Computed values

Task: estimate the HSE06 ΔSCF on r2SCAN+rVV10 geometries result for an N atom (in C7H12HfNO; bonded to 2 C and Hf, and to Hf of the surface) of the adsorbed product of the step O-Hf(C5H5)(NMe2)2* + H2O → O-Hf(C5H5)(NMe2)(OH)* + HNMe2 (earlier: HfCp(NMe2)3 binds at O-H and loses NMe2 as HNMe2) on hydroxylated monoclinic HfO2(-111), with 2.3 terminal OH and 2.3 bridging OH per nm² (coverage 0.76 per nm²) (remark: not checked against measurements; the product may have lower forms).
Answer: core-level N 1s binding-energy shift (relative to N bonded to 2 C and Hf in gaseous HfCp(NMe2)3) 0.22 eV

Task: estimate the r2SCAN ΔSCF on r2SCAN+rVV10 geometries result for an N atom (in C6H19N3Sb; bonded to 2 C and Sb; accepting an H bond from O) of reacted Sb(NMe2)3 (turned into C6H19N3Sb (with H from the slab, on O)) on OH-terminated α-cristobalite SiO2(101) bearing 4.9 single Si–OH groups per square nanometer (surface concentration Γ = 0.61 nm⁻²) (remark: not checked against measurements; other products may be lower; less sure, as electrons probably drifted into a level that the hole pulls down).
Answer: core-level N 1s binding-energy shift (relative to N bonded to 2 C and Sb in gaseous Sb(NMe2)3) 0.76 eV and final-state (screening) part of the N 1s shift (relative to N bonded to 2 C and Sb in gaseous Sb(NMe2)3) -0.56 eV